Simulation summary

r2SCAN+rVV10 predicts that the reaction N (adatom) + As (top layer) → N (top layer) + As (adatom) (incorporation of an adatom) on clean GaAs(110) (1.35 nm² cell) (remark: includes a rearrangement of the surface) has a mean length of the N atom's bonds to the host (in the top layer) of 1.88 Å.